Calculated properties

SevenNet-0 (machine-learned potential) run on AlGe₂Mo₂Pd₃W in Pm finished: arithmetic mean of the Voigt and Reuss shear moduli = 40.34 GPa, VRH Young's modulus = 111.6 GPa, Poisson's ratio (Voigt–Reuss–Hill average) = 0.383, longitudinal sound speed in the polycrystalline material = 4.541 km/s, polycrystalline shear wave velocity = 1.977 km/s, Debye temperature derived from elastic moduli = 266.6 K
LAK run on BiFe₂NaO₆ in R3, magnetic ordering: ferromagnetic finished: net magnetization = 0.80 μ_B/atom
GGA-PBEsol run on Ni5Si in C2/m, on the lattice of Cu5Si finished: average DOS within approximately ±0.2 eV of the Fermi level = 1.371 states/eV per atom, DOS spin polarization near EF = -27.12 %, highest spin moment of any atom = 0.206 μB
r²SCAN+rVV10 run on Cl₁₂NiTa₂ in P1̄ finished: first-shell Ta bond distance (max.) = 2.473 Å
optB86b-vdW run on Hf3TaSiGe in Ama2 finished: average DOS within approximately ±0.4 eV of the Fermi level = 0.421 states/eV per atom
rMS-RPBEl run on TiMn2Se6 in P-3m1 finished: net magnetization = 0.67 μ_B/atom
GGA-PBEsol run on CrGe₄NiY₂ in Amm2 (remark: not the ground state) finished: B0 = 97 GPa
PBEsol+SOC run on Co₃N in P6₃22, magnetic ordering: ferromagnetic finished: net magnetization = 0.69 μ_B/atom
WC run on As₂Ba₂MnO₂Zn₂ in I4/mmm, treated as non-magnetic finished: average DOS within approximately ±0.4 eV of the Fermi level = 0.575 states/eV per atom
PBEsol+DMFT run on Ba₃Nb₂NiO₉ in P3̄m1, ε_[112̄0] = -2.25%, uniaxial finished: largest persistent d-electron local moment in the paramagnet = 1.863 μB, instantaneous d-shell moment (maximum over sites) = 1.907 μB
GGA-PBEsol run on BaSiV2O8 in P-3m1 (remark: doubtful: two programs disagree under PBEsol) finished: wavenumber of the lowest-lying optical phonon at the Brillouin zone centre (negative if imaginary) = -39.25 cm⁻¹
PET-OMat-S (machine-learned potential) run on InAl2NP2 in P3m1 finished: heat of formation = -0.33 eV atom⁻¹
r²SCAN run on Al₅Ga₂Sb₇ in R3m, +1% (0001) biaxial strain finished: calculated bandgap energy = 0.74 eV
r²SCAN run on AlLaO₈Ta₂ in P2 finished: photon energy at which the absorption coefficient reaches 10 μm⁻¹ = 4.700 eV, reflectance (589 nm) = 14.11 %, RI at 589 nm = 2.203, extinction coefficient at 589 nm = 0.000, RI at 193 nm = 2.211, extinction coefficient at 193 nm = 1.202
B3PW91 run on AtNTi in Pmmn finished: calculated minimum vertical band gap = 0.230 eV
r²SCAN run on CMo₂ in Pbcn, +1.5% (100) biaxial strain finished: atomic volume = 12.6 Å³/atom
vdW-DF3-opt1 run on AgBr₂Cl₂K₂Li in Pmm2 (remark: doubtful: it includes the strain energy of another functional's geometry) finished: heat of formation = -1.62 eV atom⁻¹
WC run on ordered Al₀.₅In₀.₅ in Fdd2 finished: average DOS within approximately ±0.4 eV of the Fermi level = 0.455 states/eV per atom
PBEsol+DMFT run on In₄LuNi₂Y in Amm2 finished: largest persistent d-electron local moment in the paramagnet = 0.030 μB, instantaneous d-shell moment (maximum over sites) = 0.983 μB, mass enhancement m*/m = 1.082
HSE run on AlC₂Mo₃ in P6₃/mmc, lattice fixed to that of Mo₃GaC₂ finished: C33 = 395.1 GPa, C44 = 124.3 GPa, Poisson's ratio (Voigt–Reuss–Hill average) = 0.292, longitudinal sound speed in the polycrystalline material = 7.244 km/s, polycrystalline shear wave velocity = 3.925 km/s, Debye temperature derived from elastic moduli = 566.7 K
SevenNet-0 (machine-learned potential) run on Na₂O₃S in P2₁/c finished: wavenumber of the lowest-lying optical phonon at the Brillouin zone centre (negative if imaginary) = 52.49 cm⁻¹
r²SCAN+rVV10 run on Bi₃S₂SbTe₄ in R3m, -2.4% (0001) biaxial strain finished: calculated bandgap energy = 0.99 eV
PET-OMat-S+D3(BJ) (machine-learned potential) run on Al4P3As in R3m finished: B0 = 84 GPa
GGA-PBEsol run on Nb10Pb7 in P-31m, -2.4% biaxial strain in the (0001) plane finished: atomic volume = 20.4 Å³/atom